Calculated properties

We ran r²SCAN on Sc2Ir3Al in Cmmm and found that its intraband plasma frequency is 2.05 eV, its rms Fermi velocity ⟨v_F²⟩^(1/2) is 5.51 ×10⁵ m/s, its resistivity–mean free path product (ρλ) is 70.5 ×10⁻¹⁶ Ω m², its lowest plasma frequency ωp is 1.61 eV, its maximum plasma energy ħω_p is 2.68 eV and its ρ × λ (best axis) is 44.6 ×10⁻¹⁶ Ω m².